[harmonic transition-state theory on optB88-vdW//rev-vdW-DF2] dissociation of adsorbed CH2N into adsorbed CH2 and N on Mo(110) (remark: the same calculation in rev-vdW-DF2 missed its lab check on barriers): 200 °C forward rate constant, log10(k/s⁻¹) = 3.5, 300 °C forward rate constant, log10(k/s⁻¹) = 5.2, 400 °C forward rate constant, log10(k/s⁻¹) = 6.4, log10(k_rev/s⁻¹) at 300 °C, per site at unit coverages = -1.3
[transition-state theory on r2SCAN+rVV10] otherwise bare β2(2×4)-reconstructed GaAs(001) surface, reaction CH3* + H* → CH4(g) (recombinative desorption) at a threefold atom at the trench's edge and the dimer atom that it bears (Ga-CH3 and As-H), 2.55 nm² simulation cell (remark: this method missed its lab check on barriers; a higher saddle may lie on the way; the surface rearranged as it relaxed): common logarithm of the reaction rate constant over the barrier (s⁻¹) at T = 400 °C = 0.7, common logarithm of the reaction rate constant over the barrier (s⁻¹) at T = 550 °C = 3.0, common logarithm of the reaction rate constant over the barrier (s⁻¹) at T = 700 °C = 4.6
[r2SCAN on HSE06 geometries] 4H-SiC, (V_C–F_C) defect complex, 4H polytype, charge +2, spin 1/2, on the quasi-cubic site of C and the quasi-cubic site of C, about C1 symmetry, nucleus: Si with 4 C at 1.88 to 1.89 Å, 6.26 Å from the atom with the most spin: net unpaired spin inside the atomic Voronoi polyhedron = 0.014 electrons
[HISS] zinc-blende ZnS, Sn_Zn, overall spin moment 1 μB when the defect charge is +1, 0 μB when it is 0: ΔQ in the one-dimensional configuration coordinate diagram (+1/0) = 4.04 amu^½ Å, ΔR_max between charge states +1 and 0 = 0.23 Å
[PBEsol on HSE06 geometries] monoclinic InGaZnO4 [P2/m, monoclinic], Cr_Ga, Ga and Zn ordered in rows, charge +1, spin 1, about Cs symmetry, nucleus: Ga with 4 O at 1.87 to 1.88 Å, 3.18 Å from the atom with the most spin: CQ(⁶⁹Ga) = 8.59 MHz, net unpaired spin inside the atomic Voronoi polyhedron = 0.008 electrons
[r2SCAN+rVV10] aminated (001) face of monoclinic-phase HfO2 carrying 3.8 bridge-bonded NH2 and 3.8 bridge-bonded OH per square nanometer, after adsorbing 3.8 molecules of HF per square nanometer, in-plane supercell area: 1.05 nm2 (remark: a rebuilt layer, which a real surface needn't reach; the starting surface has a lower form): mean net atomic charge (Bader) before modification, surface N that gains 1 added H neighbours = -1.33 e, mean QTAIM (Bader) atomic charge of surface N in the modified surface, 1 added H attached = -1.15 e, average initial length of the N–Hf back bonds left unbroken by the modification, for surface N atoms that bond to 1 added H = 2.200 Å, ⟨d(N–Hf)⟩ of the intact back bonds after modification for surface N bonded to 1 of the added H atoms = 2.372 Å
[ωB97X-D3(BJ)] gaseous Ni(CO)3(py), name: tricarbonyl(pyridine)nickel: distance between the central Ni atom and a coordinating C atom = 1.812 Å, distance between Ni and N = 2.089 Å, C-Ni-C bond angle (min.) = 112 °, largest ∠C–Ni–C = 113 °, minimum C-Ni-N angle = 106 °, largest carbon–nickel–nitrogen bond angle = 108 °
[HSE06 on r2SCAN geometries] a-In–Ga–Zn–O with cation ratio In:Ga:Zn = 5:1:3, O atom (bonded to 4 In; 3.89 Å from the defect) at an O vacancy holding two H (charge +2; as one H on metal and a hydroxyl; the missing O was bonded to 3 In and 1 Ga; nearest metals Ga at 1.8 Å, In at 2.3 Å, In at 2.3 Å, In at 2.3 Å and In at 3.5 Å) (remark: such values missed their lab check; a learned potential made the glass): ¹⁷O QCC (C_Q) = 2.92 MHz